When CuTe2S (space group Cm) is calculated with DFT-r2SCAN, the mass density is 5.922 g/cm³, the average nearest-neighbor distance is 2.404 Å, the unit-cell edge length a is 8.063 Å, the b-axis lattice constant is 3.661 Å, the c lattice constant is 7.069 Å and the conventional unit cell angle β is 109.4 °. We ran DFT-r2SCAN on Sc3Cu2In (space group P4/mmm) and found that its unit-cell edge length a is 3.279 Å, its c lattice constant is 10.47 Å, its mass density is 5.562 g/cm³, its average nearest-neighbor distance is 2.854 Å and its average distance from In to its 14 nearest neighbors is 3.228 Å.